According to DFT (r2SCAN), Bi diffusion along the Σ9 (221)[1-10] symmetric tilt grain boundary in fcc Cu (remark: this method missed its lab check; may depend on the cell's width) has an Ea along [11-4], with any defect formation energy included of 1.69 eV, an activation energy in the easiest direction minus the bulk value of -0.35 eV and an activation energy in the easiest direction minus the bulk value, plus the segregation energy of -1.47 eV.